First-principles data

According to BEEF-vdW on rev-vdW-DF2 geometries, an ordered monolayer of the thiol C11H22S (R-SH → RS* + ½ H2, R = undec-10-enyl) on clean Cu(111) (3.64 molecules/nm², 1 per cell) (remark: not checked against measurements; without the metal adatoms that real thiolates bind) has a reaction energy per molecule (from the uncoated surface and the gas, negative if favourable) of -1.25 eV.